Computed values

With r2SCAN, we obtain for Ti3Te (space group I-4) an electronic density of states at the Fermi level N(E_F) of 0.70 per eV per atom.

Calculations on Ba₃YPtRuO₉ (space group C2/m) with r2SCAN yield a CBM effective mass of 2.90 m_e.

With r2SCAN, we obtain for Sr2PdZn3Ge4 (space group P-4m2) a Pd quadrupolar coupling magnitude of 6.62 MHz and a highest nuclear quadrupole resonance frequency of palladium of 1.99 MHz.

Calculations on Sr2AgAuBi2 (space group P-6m2) with r2SCAN+rVV10 yield a solar-weighted absorptance of an optically thick sample of 53 %, a fraction of daylight transmitted by a 10-nm-thick film of 15 %, a width of the energy range where the principal components of Re ε differ in sign of 0.00 eV and a mean ε2 over 800–2500 nm (interband only, no Drude term) of 8.6.